Crystal & Case & Method & Expectation value of S² (1.2 Å apart) & Expectation value of S² (1.3 Å apart) & Expectation value of S² (1.4 Å apart) \\
\hline
free pair of neutral hydrogen and indium atoms & lowest electronic state found, spin-unrestricted & scalar-relativistic r2SCAN & 0.00 & 0.00 & 0.00 \\